First-principles data

[r2SCAN+rVV10] (101)-oriented Bi2MnSe4 surface (C2/m), top layer Se, then Se and Se, from the bulk band edges: electron affinity = 4.26 eV
[r2SCAN with HSE06 band edges] LiScO2 (I4_1/amd), point defect V_{Li}, at the defect's most favorable μ limit: defect formation energy at mid-gap = 0.07 eV